Computed values

We ran r2SCAN on a neutral gallium vacancy in Al3GaP3Sb in P3m1, trigonal (32-atom supercell, referenced to the pure elements) (remark: doubtful) and found that its defect formation energy is 3.62 eV.

When a neutral S vacancy (site 2 of 4) in Pt2S2SeTe in Cm (36-atom cell, from the pure elements) is calculated with rVV10, the defect formation energy is 1.59 eV.

We ran HSE06 on a neutral O interstitial in V2W3N5 in Cm (30-atom cell, from the pure elements) (remark: doubtful: it includes the strain energy of another functional's geometry) and found that its defect formation energy is 4.72 eV.

We ran LDA on a neutral sodium vacancy (site 3 of 3) in Na2SO3 (sodium sulphite) in P-3, trigonal (36-atom supercell, referenced to the pure elements) (remark: doubtful: it includes the strain energy of another functional's geometry) and found that its defect formation energy is 3.99 eV.

We ran LDA on a neutral sulfur vacancy (site 2 of 4) in ordered In0.25Ga0.75S in R3m, rhombohedral (32-atom supercell, referenced to the pure elements) (remark: doubtful: it includes the strain energy of another functional's geometry) and found that its defect formation energy is 2.09 eV.

We ran r2SCAN on the neutral oxygen interstitial in ZnMo3 in Pm-3n, cubic (32-site supercell, μ_Mo at the Mo-rich limit) and found that its defect formation energy is 0.04 eV.

When a neutral La vacancy (6-fold site) in LaPdNi3B in P6/mmm (36-atom cell, from the pure elements) is calculated with r2SCAN, the defect formation energy is 3.31 eV.

We ran PBEsol on a neutral oxygen vacancy (site 4 of 4) in Ta2LuYO8 in C2, monoclinic (24-atom supercell, referenced to the pure elements) and found that its defect formation energy is 6.47 eV.

When a neutral scandium-on-bismuth antisite in Bi3Ga3Sc10 in P-62m, hexagonal (32-atom supercell, referenced to the pure elements) is calculated with HSE06 (remark: doubtful: it includes the strain energy of another functional's geometry), the defect formation energy is 3.25 eV.

When a neutral W-on-Zn antisite in W2Ir3Zn in P4/mmm (24-atom cell, from the pure elements) is calculated with HSE06 (remark: doubtful: it includes the strain energy of another functional's geometry), the defect formation energy is 0.68 eV.

We ran SevenNet-0 (machine-learned potential) on a neutral platinum vacancy (site 2 of 4) in Pt4SSe2Te5 in P3m1, trigonal (36-atom supercell, referenced to the pure elements) (remark: doubtful: it includes the strain energy of another functional's geometry) and found that its defect formation energy is 1.34 eV.

We ran BEEF-vdW on a neutral calcium-on-lanthanum antisite in RuY2LaCa in P4/mmm, tetragonal (30-atom supercell, referenced to the pure elements) (remark: doubtful: it includes the strain energy of another functional's geometry) and found that its defect formation energy is 0.14 eV.